Simulation summary

[DFT-HSE06] Zn₆S₅Se in P3m1, #156: calculated band gap = 2.81 eV
[TPSS] lead(II) iodide, nanosheet, isotropic in-plane strain of +1%: ionization energy = 6.58 eV
[DFT-PBEsol] Sn₃C₅, nanosheet (remark: doubtful): ionization energy = 4.17 eV
[SevenNet-l3i5 (machine-learned potential)] SrPd2PAs in P4mm: formation energy = -0.79 eV per atom